A neutral O vacancy defect in cubic MgSc3O [Pm-3m, no. 221] (40 atoms/cell) was studied in DFT-r2SCAN, where its mean outward NN displacement Δr around the defect equals 0.041 Å and its largest displacement magnitude among host-lattice atoms equals 0.041 Å.
A neutral Rb-on-Ca antisite in Rb2CaCl2I2 [I4/mmm] (35-atom cell) was studied in DFT-r2SCAN, where its mean outward NN displacement Δr around the defect equals 0.227 Å and its largest displacement magnitude among host-lattice atoms equals 0.357 Å.
Within DFT-r2SCAN, a neutral Se antisite on the Pb site (next to 4 Se and 1 Te) in triclinic Pb2Cd6Se5Te3 [P1, no. 1] (32 atoms/cell) is found to have a mean outward NN displacement Δr around the defect of -0.018 Å and a largest displacement magnitude among host-lattice atoms of 0.748 Å.
A neutral Se vacancy defect (site 2 of 5) in monoclinic MgZn5SSe5 [Cm, no. 8] (36 atoms/cell) was studied in DFT-r2SCAN, where its mean outward NN displacement Δr around the defect equals -0.310 Å and its largest displacement magnitude among host-lattice atoms equals 0.695 Å.